formula	symmetry	system	functional	remark	result
ZrVF₆ (zirconium vanadium fluoride)	I4/mmm	neutral point defect Zr_{V}, calculated in a cell of 32 atoms	RPBE	-	total spin moment ms of the cell 1 μ_B; max. atomic spin moment ms 2.592 μ_B
KNa₂BN₂	I4/mmm	point defect Pb_{Na}, 1 out of 10	LDA	doubtful: the moment doesn't fit the electron count, so bands are partly filled on this k-mesh	total spin moment ms of the cell 0.847 μ_B; max. atomic spin moment ms 0.119 μ_B
Ga₆Al₂TeSe₇	P3m1	point defect Si_{Al} (site 2 of 2), doped with 25% silicon	LDA	doubtful	total spin moment ms of the cell 0.001 μ_B; max. atomic spin moment ms 0.000 μ_B
Ga₃AlN₃P	Cm	point defect Zn_{Ga} (site 3 of 3), doped with 5.56% zinc	r2SCAN+D4	doubtful	total spin moment ms of the cell 0.333 μ_B; max. atomic spin moment ms 0.054 μ_B
WMoS₂Se₂	P3m1	neutral point defect V_{Mo}, calculated in a cell of 24 atoms	PBE	-	total spin moment ms of the cell 0.000 μ_B; max. atomic spin moment ms 0.000 μ_B
ScInAl2O6	R3	neutral In vacancy, 40-atom cell	PBE	-	total spin moment ms of the cell 3 μ_B; max. atomic spin moment ms 0.297 μ_B
Cd4Se3Te	P3m1	Sb substituting for Se (site 3 of 3), 8.33% Sb	r²SCAN	doubtful: the moment doesn't fit the electron count, so bands are partly filled on this k-mesh	total spin moment ms of the cell 0.756 μ_B; max. atomic spin moment ms 0.179 μ_B
Li₅AgCl₆ (lithium silver chloride)	P3̄m1	point defect S_{Cl} (site 2 of 3), 1 out of 24	PBEsol	-	total spin moment ms of the cell 0.991 μ_B; max. atomic spin moment ms 0.350 μ_B
w-boron nitride	-	point defect Ti_{B}, 1 out of 24	HSEsol	doubtful	total spin moment ms of the cell 1 μ_B
ZrPtS₂Se₂	-	point defect I_{S} (next to 1 Pt and 2 Zr) in a sheet, doped with 12.5% iodine	r²SCAN	-	total spin moment ms of the cell 1 μ_B; max. atomic spin moment ms 0.246 μ_B
InGaSSe	-	neutral point defect V_{Ga} in a sheet, calculated in a cell of 36 atoms	r²SCAN	-	total spin moment ms of the cell 1 μ_B; max. atomic spin moment ms 0.034 μ_B
Ti₂Si₃C₅	P3m1	point defect Nb_{Ti} (site 1 of 2), doped with 25% niobium	r²SCAN	doubtful: the moment doesn't fit the electron count, so bands are partly filled on this k-mesh	total spin moment ms of the cell 0.594 μ_B; max. atomic spin moment ms 0.125 μ_B
InGa₃Se₃S	P3m1	point defect Cd_{Ga} (site 1 of 3), doped with 8.33% cadmium	vdW-DF-C09	doubtful: a missing or small moment may come from starting with too little spin, or none	total spin moment ms of the cell 0.000 μ_B; max. atomic spin moment ms 0.000 μ_B
GeS	-	Sb substituting for Ge in a sheet, 12.5% Sb	PBE	doubtful: the moment doesn't fit the electron count, so bands are partly filled on this k-mesh	total spin moment ms of the cell 0.555 μ_B; max. atomic spin moment ms 0.267 μ_B
NaCl-type calcium monoselenide	-	neutral point defect Liᵢ, calculated in a cell of 32 atoms	PBE	doubtful	total spin moment ms of the cell 0.000 μ_B; max. atomic spin moment ms 0.000 μ_B
Al₂TaVO₈ (aluminum tantalum vanadium oxide)	Cm	neutral point defect v_{Al} (site 1 of 2), calculated in a cell of 36 atoms	r²SCAN	-	total spin moment ms of the cell 1 μ_B; max. atomic spin moment ms 0.616 μ_B
Al₃PAs₂	P3m1	point defect S_{P}, 1 out of 4	r2SCAN+rVV10	doubtful	total spin moment ms of the cell 0.105 μ_B; max. atomic spin moment ms 0.004 μ_B
CdBr2	-	In substituting for Cd in a sheet, 1 in 12	PBE	-	total spin moment ms of the cell 1 μ_B; max. atomic spin moment ms 0.313 μ_B
AlTaN₂O	Cc	neutral point defect V_{Al}, calculated in a cell of 40 atoms	PBE	-	total spin moment ms of the cell 3 μ_B; max. atomic spin moment ms 0.555 μ_B
GeSi11	P3m1	Al substituting for Si (site 3 of 11), 1 in 44	PBE	doubtful	total spin moment ms of the cell 0.070 μ_B; max. atomic spin moment ms 0.004 μ_B
ordered Ga₀.₅Al₀.₅P	R3m	neutral point defect V_{Ga}, calculated in a cell of 28 atoms	PBEsol	doubtful: the moment doesn't fit the electron count, so bands are partly filled on this k-mesh	total spin moment ms of the cell 1.211 μ_B; max. atomic spin moment ms 0.183 μ_B
Li2CdMn3O8	R-3m	Mg substituting for Li, 1 in 4	PBE	-	total spin moment ms of the cell 17 μ_B; max. atomic spin moment ms 2.344 μ_B
AlBNP	R3m	neutral point defect Al_{P}, calculated in a cell of 28 atoms	optB88-vdW	doubtful	total spin moment ms of the cell 0.220 μ_B; max. atomic spin moment ms 0.037 μ_B
LiAgF₂ (lithium silver fluoride)	P3m1	point defect Ni_{Ag}, 1 out of 9	PBE	doubtful: the moment doesn't fit the electron count, so bands are partly filled on this k-mesh	total spin moment ms of the cell 1.518 μ_B; max. atomic spin moment ms 1.385 μ_B
Ge₂SiN₄	Imma	neutral point defect V_{Ge} (4-fold site), calculated in a cell of 28 atoms	PBEsol	doubtful	total spin moment ms of the cell 0.123 μ_B; max. atomic spin moment ms 0.010 μ_B
Li₂TaNbO₆ (lithium tantalum niobium oxide)	R3	neutral point defect V_{Ta}, calculated in a cell of 40 atoms	RPBE	doubtful	total spin moment ms of the cell 5 μ_B
In4AlAs5	Cm	neutral In vacancy (site 2 of 4), 30-atom cell	r²SCAN	doubtful: the moment doesn't fit the electron count, so bands are partly filled on this k-mesh	total spin moment ms of the cell 0.671 μ_B; max. atomic spin moment ms 0.113 μ_B
lithium hexafluoroarsenate(V)	R3̄	neutral point defect Fᵢ, calculated in a cell of 32 atoms	LAK	-	total spin moment ms of the cell 1 μ_B; max. atomic spin moment ms 0.748 μ_B
Mo₂S₂SeTe	P3m1	neutral point defect Mo_{Te}, calculated in a cell of 24 atoms	revTPSS	-	total spin moment ms of the cell 1.999 μ_B; max. atomic spin moment ms 1.488 μ_B
anhydrous lithium hydroxide	-	neutral point defect V_{Li} in a sheet, calculated in a cell of 24 atoms	PBE	-	total spin moment ms of the cell 1 μ_B
sodium cuprate(III)	C2/m	point defect F_{O}, doped with 8.33% fluorine	revTPSS	-	total spin moment ms of the cell 0.994 μ_B; max. atomic spin moment ms 0.291 μ_B
Mg3ZnO4	P3m1	Au substituting for Zn, 1 in 4	r²SCAN	-	total spin moment ms of the cell 0.999 μ_B; max. atomic spin moment ms 0.352 μ_B